Q: What does HSE06 give for tetragonal Sr2AlO4 (I4/mmm) (remark: without LO-TO splitting)?
A: The top optical phonon is 601 cm⁻¹.

Q: What does r²SCAN+D3(BJ) give for triclinic WSeCl4 (P-1) (on the lattice of WSCl4)?
A: The lowest optical phonon at the zone centre (negative if imaginary) is 42.26 cm⁻¹.

Q: What does LDA give for Li2ZnSnSe2Te2 (C2)?
A: The calculated smallest direct gap is 0.756 eV.

Q: What does PBEsol give for BaPdSi3 (I4mm)?
A: The resistivity at 300 K is 21.0 μΩ cm.

Task: estimate the GAM result for rhombohedral CsBiSTe (R3m).
Answer: energy of formation -0.58 eV per atom

Q: What does r²SCAN give for monoclinic MgCdZn2Te2S2 (P2)?
A: The mean distance from S to its 4 nearest neighbours is 2.471 Å and the mean distance from Te to its 4 nearest neighbours is 2.691 Å.

Task: estimate the PBEsol result for tetragonal Mg3YAu4 (P4/mmm).
Answer: lowest optical phonon at the zone centre (negative if imaginary) 27.51 cm⁻¹

Task: estimate the PBEsol result for trigonal NaAgLiRhH6 (P3m1).
Answer: static permittivity 8.0